With r²SCAN+rVV10, we obtain for a surface Ta atom (bonded to 5 N, and to Si of the adsorbate; 0.6 Å below the adsorbate-free surface's top heavy atom) beside intact adsorbed Si2Cl6 on TaN(100) (cubic, clean, distorted) (θ = 0.65 nm⁻²) (remark: the thin slab distorts; the surface is metastable, as it has a lower form; partly dissociated, with a bond stretched by over 18%) a distance from Ta to its nearest bonded N neighbour of 2.19 Å, a Ta-N bond length (max) of 2.35 Å and a bond length between surface Ta and adsorbate Si of 2.82 Å.